With r2SCAN, we obtain for LaPdSbO$_{6}$ in P-31c, #163 a La 5d electron count per atom (filled states) of 1.0, a lanthanum 5d band centre (filled states only, valence band top at zero) of -2.89 eV, a La 4f electron count per atom (filled states) of 0.2, a lanthanum 4f band centre (filled states only, valence band top at zero) of -1.81 eV, a Pd 4d electron count per atom (filled states) of 7.8 and a palladium 4d band centre (filled states only, valence band top at zero) of -3.37 eV.

Calculations on MgZr(BO$_{3}$)$_{2}$ in R-3, #148 with r2SCAN yield an electron effective mass of 3.00 mₑ.

Calculations on RhPtGa$_{4}$ in I4$_{1}$/amd, #141 with r2SCAN yield a Bader partial charge averaged over Rh sites of -1.09 e, a Bader partial charge averaged over Pt sites of -1.34 e and a Bader partial charge averaged over Ga sites of 0.61 e.

Calculations on C$_{13}$H$_{14}$BN$_{3}$O in P1, #1 with r2SCAN+rVV10 yield a VB1–VB2 splitting of 0.04 eV.